crystal  case  functional  remark  result
bare Ge(100) slab with p(2×2) dimer buckling  C atom (bonded to H and 2 C; one of 4 alike) of intact adsorbed benzotriazole, surface concentration Γ = 0.78 nm⁻²  r2SCAN ΔSCF on r2SCAN+rVV10 geometries  its lab check passed, but had no case like this; less sure, as electrons probably drifted into a level that the hole pulls down  core-level C 1s binding energy (from the vacuum level of the adsorbate-free surface, calibrated to one measured line) 290.45 eV
a bilayer of BiTeCl (Cl-Bi-Te from the bottom) on BiTeCl (Te-Bi-Cl from the bottom) sliding from AbC AcB to AbC BaC stacking  sites lettered from the bottom, anions in capitals  r2SCAN+rVV10  not checked against measurements  lattice constant (fixed at the lone layer's) 4.247 Å; magnitude of the electrostatic potential step across a lone BiTeCl layer on this lattice 0.980 V; change in the electrostatic potential step (vacuum above minus below) 119.4 mV; switchable 2D polarization (half the magnitude of the change in the vertical dipole per area) 0.529 pC/m; interlayer binding energy 12.16 meV/Å²; sliding barrier 25.73 meV per unit cell